Computed values

| Compound | Symmetry | Case | Method | Remark | Result |
|---|---|---|---|---|---|
| ZrCuGeAs | P4/nmm, no. 129 | r2SCAN-optimized geometry | r2SCAN+SOC | - | Fermi velocity averaged over the Fermi surface 7.14 ×10⁵ m/s |
| layer of F adatoms on C54-TiSi2(131) with Si/Ti termination (lattice constants a < b < c) | - | 1.11 nm² surface supercell | rev-vdW-DF2 | not checked against measurements | average formation energy per adsorbate at a coverage of 0.9 nm⁻², relative to gas-phase F2 -4.71 eV; average formation energy per adsorbate at a coverage of 3.6 nm⁻², relative to gas-phase F2 -4.42 eV; average formation energy per adsorbate at a coverage of 5.4 nm⁻², relative to gas-phase F2 -4.21 eV; average formation energy per adsorbate at a coverage of 7.2 nm⁻², relative to gas-phase F2 -4.09 eV; average formation energy per adsorbate at a coverage of 9.0 nm⁻², relative to gas-phase F2 -4.04 eV; average formation energy per adsorbate at a coverage of 10.9 nm⁻², relative to gas-phase F2 -3.99 eV |